First-principles data

monoclinic Co₃O₆PdPt₂ (C2/m, #12) by DFT (PBEsol) → a-axis length 4.869 Å, b 8.434 Å, lattice constant c 6.112 Å, crystallographic density D_x 10.56 g cm⁻³, average distance from each atom to its closest neighbor 1.910 Å, interaxial angle β in the conventional cell 105.4 degrees
trigonal AsGe₂SbTe₅ (P3m1, #156) by rev-vdW-DF2 → a-axis length 4.212 Å, lattice constant c 16.90 Å
trigonal HgO₂Zn (P3m1, #156), S(O) defect (4-fold site), 1/18 substitution by DFT (PBEsol) → a-axis length 3.374 Å, lattice constant c 5.916 Å, average distance from the impurity site to the 4 nearest atoms 2.336 Å, ΔV_atom/V_atom 2.962 %
zinc-blende GaSb by DFT (PBEsol) → a-axis length 6.112 Å, crystallographic density D_x 5.572 g cm⁻³, average distance from each atom to its closest neighbor 2.646 Å, mean interatomic distance between antimony and its 4 nearest neighbouring atoms 2.646 Å; vs measured: a = 6.096 Å (zincblende, 298 K), density = 5.61 g/cm³ (cubic)
ScOs2 (P63/mmc), Mg substituting for Sc, 1 in 12 by DFT (r2SCAN) → a-axis length 5.173 Å, lattice constant c 8.547 Å, average distance from the impurity site to the 16 nearest atoms 3.062 Å, ΔV_atom/V_atom -0.238 %
trigonal CdO₃Zn₂ (P3m1, #156) by DFT (PBEsol) → a-axis length 3.308 Å, lattice constant c 16.68 Å
MgZn5S6 (Cm), Ga substituting for Zn (site 4 of 5), 1 in 15 by DFT (PBE) → a-axis length 14.40 Å, b 3.903 Å, lattice constant c 9.265 Å, average distance from the impurity site to the 4 nearest atoms 2.440 Å, ΔV_atom/V_atom 1.278 %
tetragonal Ba₂O₆RuZr (P4/mmm, #123) by DFT (r2SCAN) → a-axis length 4.115 Å, lattice constant c 8.215 Å
hexagonal BaSn₅ (P6/mmm, #191), Ge(Sn) defect (4-fold site), x_Ge = 6.67% by DFT (PBEsol) → a-axis length 5.324 Å, lattice constant c 7.028 Å, average distance from the impurity site to the 4 nearest atoms 2.913 Å, ΔV_atom/V_atom -1.266 %
Fe2Ni3 (C2/m) by DFT (PBEsol) → a-axis length 8.198 Å, b 2.472 Å, lattice constant c 6.069 Å, crystallographic density D_x 8.917 g cm⁻³, average distance from each atom to its closest neighbor 2.448 Å, interaxial angle β in the conventional cell 119.4 degrees
SnSi5C3Ge3 (P1), As substituting for Ge (site 1 of 3), 1 in 6 by DFT (r2SCAN) → a-axis length 3.563 Å, b 6.205 Å, lattice constant c 9.482 Å, average distance from the impurity site to the 4 nearest atoms 2.362 Å, ΔV_atom/V_atom -0.217 %
monoclinic Ge₆Si₅Sn (C2, #5) by DFT (r2SCAN) → a-axis length 12.60 Å, b 5.637 Å, lattice constant c 7.965 Å